Q: What does Boltzmann equation in r2SCAN, with Si's mass set to 121 give for Na$_{2}$BeSiO$_{4}$ in #14 (temperature: 300, mass of: Si, mass: 121.0)?
A: The wave-like tunneling fraction of the lattice thermal conductivity at room temperature from the Boltzmann transport equation in r2SCAN with the mass of one element altered is 11.73 %, the relative weight of four-phonon processes in the scattering of heat-conducting phonons at room temperature after changing the mass of one atomic species (r2SCAN Boltzmann transport) is 10.2 %, the Λ$_{50}$ at room temperature (phonon BTE, r2SCAN, mass of one element changed) is 30.3 nm, the lattice thermal conductivity along the a axis at room temperature from the Boltzmann transport equation in r2SCAN with the atomic mass of one element changed is 4.23 W/(m K), the b-axis lattice thermal conductivity at room temperature (BTE, r2SCAN) with the atomic mass of one element changed is 3.87 W/(m K) and the phonon thermal conductivity in the c direction at room temperature from the BTE with r2SCAN force constants and one element assigned a different mass is 3.56 W/(m K).

Q: What does r2SCAN give for the (211) surface of MgAg2In in Fm-3m?
A: The vacuum work function is 4.06 eV.

Task: estimate the r2SCAN result for Y$_{2}$Ti$_{2}$Co$_{15}$ in #166.
Answer: largest atomic magnetic moment 1.84 μ_B, magnetization 1.00 T and abs((N_↑ − N_↓)/(N_↑ + N_↓)) at E$_{F}$ 40 %

Task: estimate the r2SCAN result for YRuCu in #74.
Answer: bulk modulus K 137 GPa

Q: What does HSE06 give for Sr$_{6}$ScAl(BO$_{3}$)$_{6}$ in #148 (temperature: 300)?
A: The HSE06 BTE lattice thermal conductivity κ$_{L}$ in the best-conducting direction at room temperature is 2.96 W/(m K), the mean lattice contribution to the thermal conductivity at room temperature with all elements monoisotopic (Boltzmann equation, HSE06) is 2.45 W/(m K), the four-phonon scattering fraction for heat-carrying phonons at room temperature (BTE, HSE06) is 6.4 %, the κ-weighted median phonon MFP (HSE06, BTE, 300 K) is 20.5 nm, the lattice thermal conductivity κ$_{a}$ at room temperature (Boltzmann transport, HSE06 hybrid functional) is 2.17 W/(m K) and the κ$_{lat}$ along the b axis at room temperature from the phonon Boltzmann equation in HSE06 is 2.17 W/(m K).

Q: What does PBEsol, harmonic give for C11b TaNi$_{2}$?
A: The lowest Γ-point optical phonon frequency (PBEsol, negative if imaginary) is 176 cm-1, the GGA-PBEsol frequency of the top Gamma-point phonon excluding the LO shift is 256 cm-1, the PBEsol-calculated frequency of the lowest-lying cell-doubling phonon (negative for an unstable mode) is -16 cm-1, the most negative imaginary-mode wavenumber calculated with the PBEsol functional (0 if none) is -16 cm-1 and the PBEsol highest phonon frequency ω$_{max}$ is 271 cm-1.

Q: What does r2SCAN+rVV10 give for CdZn$_{4}$Te$_{5}$ in #119?
A: The shear elastic modulus is 22 GPa and the Young's modulus is 57 GPa.

Q: What does HSE06 give for AgGaTe2 in I-42d?
A: The electron Fermi-surface complexity factor calculated with the HSE06 hybrid functional is 0.9, the minimum eigenvalue of the electron effective mass tensor at the HSE06 level is 0.10 m0, the HSE06 electron effective mass along the heaviest direction is 0.11 m0, the minimum vertical separation between the two lowest conduction bands near the CBM (HSE06) is 1.3 eV, the assured HSE06 conduction-band complexity factor is 0.9 and the assured electron DOS mass m$_{de}$ calculated with the HSE06 hybrid functional is 0.10 m0.

Q: What does r2SCAN give for the (103) surface of La2ThSe5 in Pnma (remark: perhaps lowered by a distortion)?
A: The surface energy γ is 0.62 J m-2.

Task: estimate the r2SCAN result for BeZnPb$_{2}$As$_{4}$ in #82.
Answer: calculated density 6.56 g cm⁻³, E$_{compound}$ − E$_{competing}$ phases 77 meV per atom and atomisation energy per atom 2.91 eV atom⁻¹

Q: What does PBEsol give for Ti$_{2}$GeN in #194?
A: The net magnetization is 0.00 μ_B/atom.

Q: What does r2SCAN give for Ti$_{3}$Al$_{2}$O (100) in #213?
A: The vacuum work function is 3.78 eV.

Task: estimate the r2SCAN result for Sc$_{2}$Fe$_{3}$Al (21-30) in #194.
Answer: vacuum work function 3.65 eV

Task: estimate the r2SCAN result for Nb$_{3}$Se$_{4}$ in #176.
Answer: formation energy from the elements -1.03 eV atom⁻¹

Q: What does r2SCAN give for Pd$_{2}$Zn in #62?
A: The mean atomic volume is 14.3 A^3/atom.

Task: estimate the r2SCAN+rVV10 result for Na3SbO4 in P2/c.
Answer: calculated density 4.42 g cm⁻³, E$_{compound}$ − E$_{competing}$ phases -104 meV per atom and atomisation energy per atom 4.07 eV atom⁻¹

Task: estimate the r2SCAN result for Mg$_{2}$GeS$_{4}$ (112) in #82.
Answer: surface energy γ 0.59 J m-2

Q: What does r2SCAN+U give for MgMnSnO$_{4}$ in #74?
A: The calculated density is 5.18 g cm⁻³.

Q: What does Meep, on r2SCAN with the gap of HSE06 give for Ba4Nb2WO12 in R-3m?
A: The efficiency η of a metalens zone (λ = 532 nm) is 37.9 %.

Task: estimate the r2SCAN result for Sr$_{2}$LaN$_{2}$ in #166.
Answer: mean atomic volume 25.1 A^3/atom

Q: What does r2SCAN give for Ta$_{2}$Pt$_{3}$Se$_{8}$ in #55?
A: The shear elastic modulus is 19 GPa and the Young's modulus is 47 GPa.

Q: What does r2SCAN give for Re$_{3}$Fe$_{13}$ (111) in #38?
A: The surface energy γ is 2.73 J m-2.

Task: estimate the r2SCAN result for MgTi3 in P63/mmc.
Answer: net magnetization 0.00 μ_B/atom

Q: What does r2SCAN give for YSc$_{4}$O (021) in #63?
A: The surface energy γ is 1.14 J m-2.